Calculated properties

With DD-PBE0 on HSE06 geometries, we obtain for a substitutional Pd impurity at the Al site (Pd_Al) in AlN (charge +1, spin 1, about C3v symmetry, nucleus: Al with 4 N at 1.88 to 1.98 Å, 4.82 Å from the atom with the most spin) a quadrupole coupling constant C_Q(²⁷Al) of 7.24 MHz and a Voronoi atomic spin population ρ of 0.001 electrons.
With r2SCAN+rVV10//rev-vdW-DF2, we obtain for SiHCl3* → SiHCl2* + Cl* on I-precovered, Si-terminated NbSi2(10-12) (5.2 I/nm²) (lateral cell area: 1.53 nm²) (remark: not checked against measurements; the surface itself rearranges) a surface reaction energy ΔE, each adsorbate in its own cell of -0.48 eV.
With RPBE//rev-vdW-DF2, we obtain for the reaction Si2Cl6* → 2 SiCl3* on Si-terminated IrSi(011) (axes b < a < c) precovered with 7.6 Si per nm² (lateral cell area: 1.57 nm²) (remark: only an estimate, as no saddle converged) an energy of the activated complex relative to the reactant in the gas phase of 1.86 eV.
With rev-vdW-DF2, we obtain for adsorbed SiBrI2 on Si-terminated Mo5Si3(110) a shortest bond between an Si atom of the adsorbate and an Si atom of the surface of 2.52 Å, a d_min(I–Mo), adsorbate I to surface Mo of 2.81 Å, a d(Br–Si) in the adsorbate of 2.38 Å and a d(Si–I) in the adsorbate of 2.89 Å.
With LAK ΔSCF on r2SCAN geometries, we obtain for an O atom (neighbours Zn at 1.88 Å (which has 4 O), Zn at 1.93 Å (4 O), Zn at 2.11 Å (4 O), In at 2.13 Å (3 O); 2.5 Å from the defect) at an O vacancy (charge 0; the missing O was bonded to 2 In and 2 Zn; nearest metals In at 1.9 Å, In at 1.9 Å, Zn at 2.2 Å, Zn at 2.3 Å and Ga at 3.4 Å) in amorphous InGaZnO4 quenched at 3 K/ps (remark: not checked against measurements; a learned potential made the glass) an O 1s core-level binding energy shift relative to the O average in the defect-free film of 0.04 eV.
With r2SCAN+rVV10, we obtain for the etch step *PH + HF(g) → F (on 1 In) + *PH-H (HF splitting its H-F bond; once the site has reacted with 1 HF) on clean InP(110) surface (1.47 nm² slab model) an outward supercell dipole with surface-bound products minus that of the starting surface of -0.01 e Å.
Calculations on interstitial Au in Ge4SeS3 [P-1] (an ordered alloy) with r2SCAN+rVV10 with HSE06 band edges (remark: a lower state may be missing; spin-orbit coupling matters here, and is left out; less sure for a partly filled d or f shell) yield a (+1/−1) transition level above the valence band of 1.04 eV and a (+1/−1) transition level below the conduction band of 0.58 eV.
With r2SCAN+rVV10, we obtain for the etch step (*Ge)2(*GeH)Ge• + SF4(g) → (*Ge)2(*GeH)GeF + SF3(g) (the dangling bond taking F from SF4) on H-terminated Ge(100)-(2×1) (one H per dimer atom) (1.28 nm² slab model) a Ge-F distance at the transition state (a bond that the reaction forms) of 2.26 Å, a fluorine–sulfur separation in the transition state for the bond that breaks of 1.91 Å and a lower limit for the imaginary reaction-coordinate frequency of the activated complex of 265 cm^-1.
Calculations on the gas-phase reaction Pd(PF3)3 → Pd(PF3)2 + PF3 with a collision-limit estimate on ωB97M-V//PBE0-D3(BJ) (remark: not checked against measurements) yield a common logarithm of an upper bound on the high-pressure-limit rate constant in s⁻¹ at 200 °C of 8.6, a common logarithm of an upper bound on the high-pressure-limit rate constant in s⁻¹ at 300 °C of 10.4 and a common logarithm of an upper bound on the high-pressure-limit rate constant in s⁻¹ at 400 °C of 11.7.
With DFT-r2SCAN, we obtain for an O atom (bonded to 2 In and 2 Zn; 3.89 Å from the defect) at interstitial H (charge -1; as a hydroxyl; nearest metals Zn at 2.4 Å, Zn at 2.5 Å, Zn at 2.5 Å, Zn at 2.5 Å and In at 3.1 Å) in amorphous ternary oxide containing indium and zinc in a mole ratio of 1 to 2 (remark: such values missed their lab check; a learned potential made the glass; it may ionize in a larger cell; metals trap two of the electrons, and in HSE06 such forms are almost never as stable as charge +1; includes a lasting rearrangement of the glass) an oxygen-17 quadrupolar coupling C_Q of 3.91 MHz and an asymmetry parameter η of the electric field gradient tensor of 0.80.
Calculations on the gas-phase protolysis Sc(Me-amd)Cp2 + N2H4 → Sc(NH2NH)Cp2 + HMe-amd (HMe-amd: N,N'-dimethylacetamidine, Me-amd: N,N'-dimethylacetamidinate) with transition-state theory with Eckart tunneling on r2SCAN-D4//ωB97X-D3(BJ) (remark: the same calculation in ωB97M-V missed its lab check on rates; overstated, as the saddle lies below the reactants) yield a log₁₀ of the second-order rate constant (cm³ molecule⁻¹ s⁻¹) in the infinite-pressure limit at 100 °C of -17.4, a log₁₀ of the second-order rate constant (cm³ molecule⁻¹ s⁻¹) in the infinite-pressure limit at 200 °C of -15.4, a log₁₀ of the second-order rate constant (cm³ molecule⁻¹ s⁻¹) in the infinite-pressure limit at 300 °C of -14.4 and a log₁₀ of the second-order rate constant (cm³ molecule⁻¹ s⁻¹) in the infinite-pressure limit at 400 °C of -14.3.
With RPBE//rev-vdW-DF2, we obtain for the reaction N2H4* → 2 NH2* on Ru(0001) precovered with 3.1 Me-amd per nm² (1.59 nm² cell, Me-amd: N,N'-dimethylacetamidinate) (remark: the reactant is unbound in this method, so this means little) a forward barrier E_a,fwd, referenced to the adsorbed reactant of 0.63 eV.
With ωB97M-V/SMD//B3LYP-D4, we obtain for the aqueous cleavage of the Si-Si bond of SiH(OSiH3)2-SiH3 (a cluster model of silicon's native oxide) by HF with H3O⁺ (1 M pre-complexed etchant, +3 explicit H2O, associative route) (remark: this method missed its lab check) a free energy of activation ΔG_act (25 °C, max. rise from reactants or any prior minimum) of 116.1 kJ mol⁻¹ and a log10 of the per-bond transition state theory rate in s⁻¹ at 25 °C with 1 M preformed etchant complex of -7.5.
With PBEsol (partly with r2SCAN force constants) + T-matrix and Boltzmann transport, we obtain for a substitutional Cr impurity at the Ga site (Cr_Ga) in beta-Ga2O3 [C2/m, no. 12] (octahedrally coordinated Ga site, +1 charge state, spin with 2 unpaired electrons, without carrier scattering, 1e20 cm⁻³ defects) (remark: the same calculation in r2SCAN missed its lab check on dopants that give free carriers; the defect's scattering is probably a little low; leaves out scattering by the defect's spin or reorientation; the change in the bonds probably reaches beyond the atoms calculated; the longest shear waves are probably too slow; sensitive to a small gap between the defect's levels) an average phonon-defect scattering rate at 1 THz of 0.42 ns⁻¹.
With harmonic transition-state theory on RPBE//rev-vdW-DF2, we obtain for Al(CH3)2Cl* → Al(CH3)Cl* + CH3* over CoAl(110) terminated by Al and Co, CH2CHCH2 precoverage 3.3 nm⁻² (lateral cell area: 0.91 nm²) (remark: the barrier may be too high, as the path starts above the reactants' lowest state; the saddle has no imaginary mode on a rigid slab; may be too fast, as any rise to the separated fragments isn't counted) a log10 γ (reaction probability per gas-phase collision with the surface, no blocking by the layer, 300 °C) of -15.4.
With DFT-r2SCAN, we obtain for an O atom (bonded to 1 In, 1 Ga and 2 Zn; 2.80 Å from the defect) at an O vacancy holding one H (charge +1; as H on metal; the missing O was bonded to 2 In and 2 Zn; nearest metals Zn at 2.0 Å, In at 2.3 Å, In at 2.3 Å, Zn at 3.0 Å and Zn at 3.1 Å) in amorphous indium gallium zinc oxide with an atomic ratio of In:Ga:Zn = 2:1:3 (remark: not checked against measurements; a learned potential made the glass; without the cell's charged background, about 0.2 eV higher per unit of positive charge; with the core hole its sign may differ) an initial-state ΔBE(O 1s) vs. the O mean in the defect-free film of 0.84 eV and an initial-state O 1s core-level binding energy shift relative to the same atom in the defect-free structure of 0.06 eV.
With RPBE-D3//r2SCAN+rVV10, we obtain for adsorbed acacH (enol) on the bare InAs(110) surface (molecularly adsorbed at 0.64 per nm²) (remark: the same calculation in r2SCAN+rVV10 missed its lab check) an E_slab+ads − E_slab − E_ads,free of -0.71 eV.
Calculations on a shorted capacitor of polar (Pca21) ZrO2 (001) between N-ended HfN(111) electrodes (8 cation planes thick, rock-salt HfN strained to fit the film, abrupt single-domain model, polarization counted from cubic fluorite) with r2SCAN+rVV10 (remark: not checked against measurements; an electrode reconstructed) yield an out-of-plane zero-field polarization of the structure at the film center, relative to cubic fluorite of 57.0 μC cm⁻², a displacement field D in the middle of the film of 57.2 μC cm⁻² and a mid-film ε_⊥ (vs. bulk clamped to the film's in-plane lattice) of -0.7 %.
Calculations on thermal atomic layer deposition of Pt on Pt(111) using (MeCp)PtMe3 followed by O2 (doses: 10 Pa for 2 s then 100 Pa for 10 s, with 5 s purges) with a mean-field microkinetic model on r2SCAN+rVV10//rev-vdW-DF2 (worse than guessing on published processes) (remark: this model missed its lab check; the model has no sink for the precursor's carbon, so any that stays limits growth) yield a minimum temperature of the ALD window, scanned from 50 to 400 °C of 350 °C.
With DFT-r2SCAN, we obtain for substitutional S paired with substitutional Se (S_Si–Se_Si) in Si (total magnetic moment 1 μB for q = +1 and 0 μB for q = 0) (remark: depends on the cell's size; such energies were too low in their lab check) a vertical emission energy for radiative capture of an electron by the defect in charge state +1 of 0.09 eV, a vertical optical transition energy for electron ionization at q = 0 of 0.11 eV, a vertical photoluminescence energy for hole capture at charge 0 of 0.66 eV and a vertical optical ionization energy, hole to the valence band, initial charge state +1 of 0.68 eV.
With DFT-PBEsol, we obtain for the band of the C-H stretch of CH3 bonded to N (one mode per cell) at the reacting site after the step SiMe3(NMe2) → SiMe3* + NMe2* on clean low-quartz SiO2(0001) terminated by siloxane bridges (A_cell = 1.4 nm²) (remark: not checked against measurements; the product may have lower forms) a surface-normal component of the infrared intensity per cell of 0.0 km/mol.
Calculations on an O atom (neighbours In at 2.13 Å (which has 6 O), In at 2.13 Å (4 O), In at 2.17 Å (5 O), In at 2.39 Å (6 O); 2.36 Å from the defect) at an O vacancy (charge 0; the missing O was bonded to 3 In; nearest metals In at 1.6 Å, In at 2.0 Å, In at 2.1 Å, Zn at 3.6 Å and Zn at 3.6 Å) in amorphous In-Zn oxide (In:Zn = 2:1) with HSE06 on r2SCAN geometries (remark: such values missed their lab check; a learned potential made the glass) yield an oxygen-17 quadrupolar coupling C_Q of 3.35 MHz and an asymmetry parameter η of the electric field gradient tensor of 0.81.
With DFT-r2SCAN, we obtain for a substitutional Lu impurity at the Hf site paired with a vacancy on the O sublattice (Lu_Hf–V_O) in monoclinic HfO2 (charge state -1, at the O site coordinated by 4 Hf at 2.14–2.25 Å) (remark: such values missed their lab check) an initial-state O 1s core-level binding-energy shift relative to the perfect crystal (single atom 3.2 Å from the defect center, lower value of the 2 inequivalent sites at that distance) of -0.45 eV, an O 1s BE shift vs. defect-free bulk in the initial-state approximation (single atom 3.2 Å from the defect centre, higher-valued of 2 environments at this distance) of -0.22 eV, an initial-state O 1s core-level binding energy shift relative to the pristine crystal, averaged over 2 atoms at 3.3 Å from the defect center (lower value of 2 inequivalent site types at that distance) of -0.16 eV, an O 1s BE shift vs. defect-free bulk in the initial-state approximation (single atom 3.3 Å from the defect centre, higher-valued of 2 environments at this distance) of -0.08 eV and an initial-state O 1s core-level shift ΔE_B with respect to the perfect crystal for the atom at 3.6 Å from the defect centre of -0.13 eV.
With BEEF-vdW on rev-vdW-DF2 geometries, we obtain for an ordered monolayer of the carboxylic acid C11H5F17O2 (R-COOH → RCOO* + ½ H2, R = 1H,1H,2H,2H-perfluorodecyl) on clean ZrN(100) surface (surface density 3.82 molecules per nm², 2 in each cell) (remark: not checked against measurements) a monolayer formation energy per molecule from the uncoated substrate and the vapor (negative values favorable) of -3.57 eV and a WF of the uncoated surface of 2.70 eV.
Calculations on the reaction Ge(acac)4* + 4 H* (on O) → Ge vacancy holding 4 H + Ge(acac)4(g) at a top Ge atom (originally bonded to 5 O) on bare r-GeO2(110) (r = rutile) (A = 1.43 nm² per surface cell) with ωB97M-V//r2SCAN+rVV10 (remark: not checked against measurements; crowded by its periodic images; sensitive to the slab's thickness) yield an energy required for desorption of the etch product of 3.74 eV.
With DFT-r2SCAN, we obtain for an O atom (bonded to 1 In and 2 Ga; 2.99 Å from the defect) at interstitial H (charge -1; as a hydroxyl; nearest metals Ga at 2.3 Å, Ga at 2.5 Å, In at 2.5 Å, Ga at 2.9 Å and In at 3.0 Å) in amorphous ternary oxide containing indium and gallium in a mole ratio of 1 to 2 (remark: such values missed their lab check; a learned potential made the glass; metals trap two of the electrons, and in HSE06 such forms are almost never as stable as charge +1; includes a lasting rearrangement of the glass) an oxygen-17 quadrupolar coupling C_Q of 5.06 MHz and an asymmetry parameter η of the electric field gradient tensor of 0.60.
With harmonic transition-state theory on rev-vdW-DF2, we obtain for the surface reaction CH3CH2I_ads → CH3CHI_ads + H_ads on Mo(110) with 1.8 × 10¹⁴ cm⁻² of preadsorbed CH2CHCHCH2 (lateral cell area: 1.12 nm²) (remark: this method missed its lab check on clean surfaces' barriers; the layer has a lower arrangement that the search missed; only an estimate, as no saddle converged; may be too fast, as any rise to the separated fragments isn't counted; a reactant or product has no intact minimum; further bonds break past the saddle) a 200 °C forward rate constant, log10(k/s⁻¹) of 12.0, a 300 °C forward rate constant, log10(k/s⁻¹) of 12.1 and a 400 °C forward rate constant, log10(k/s⁻¹) of 12.2.
Calculations on an O atom (bonded to 1 In and 3 Zn; 2.80 Å from the defect) at interstitial H (charge -1; as H on metal; nearest metals Zn at 1.8 Å, In at 2.0 Å, In at 3.3 Å, In at 3.3 Å and In at 3.4 Å) in amorphous ternary oxide containing indium and zinc in a mole ratio of 5 to 1 with DFT-r2SCAN (remark: not checked against measurements; a learned potential made the glass; usually not the lowest form at this charge; without the cell's charged background, about 0.2 eV higher per unit of positive charge; with the core hole its sign may differ) yield an initial-state ΔBE(O 1s) vs. the O mean in the defect-free film of -0.51 eV and an initial-state O 1s core-level binding energy shift relative to the same atom in the defect-free structure of -0.32 eV.
Calculations on a Ga atom (bonded to 5 O; 3.81 Å from the defect) at an O vacancy with one H 2.2 Å away (charge -1; as H on metal; the missing O was bonded to 4 In; the metals nearest to the vacant site are In at 1.8 Å, In at 2.0 Å, In at 2.4 Å, In at 2.6 Å and In at 3.7 Å) in amorphous indium gallium zinc oxide with an atomic ratio of In:Ga:Zn = 3:1:1 with LAK on r2SCAN geometries (remark: such values missed their lab check; a learned potential made the glass; it may ionize in a larger cell; metals trap two of the electrons, and in HSE06 such forms are almost never as stable as charge +1) yield a C_Q(⁷¹Ga) of -16.4 MHz.
Calculations on an O atom (bonded to 3 Ga; 3.51 Å from the defect) at interstitial H (charge -1; as a hydroxyl; nearest metals Ga at 2.3 Å, Ga at 2.8 Å, Ga at 2.8 Å, Ga at 2.8 Å and Ga at 3.2 Å) in amorphous ternary oxide containing indium and gallium in a mole ratio of 1 to 5 with HSE06 on r2SCAN geometries (remark: such values missed their lab check; a learned potential made the glass; the structure isn't a minimum in HSE06; metals trap two of the electrons, and in HSE06 such forms are almost never as stable as charge +1) yield an oxygen-17 quadrupolar coupling C_Q of 4.55 MHz.
Calculations on a 2-atom Ta cluster on bare rutile TiO2(110) (lowest form found, unreacted with the surface) with rev-vdW-DF2 (remark: the same calculation in r2SCAN+rVV10 missed its lab check; rests on an intact structure that is metastable against reacting with the surface; depends on the slab's thickness) yield a formation energy per atom with respect to bulk metal of 1.77 eV and a cluster binding energy per atom with respect to atoms in vacuum (> 0 if bound) of 6.49 eV.
Calculations on a C atom (bonded to 3 H and N; one of 6 alike) of intact adsorbed Al(NMe2)3 on adsorbate-free Rh(111) (adsorbate coverage of 1.01 per nm²) with RPBE ΔSCF on r2SCAN+rVV10 geometries (remark: its lab check passed, but had no case like this) yield a C 1s binding energy (referenced to the Fermi level, calibrated to one measured line) of 285.33 eV.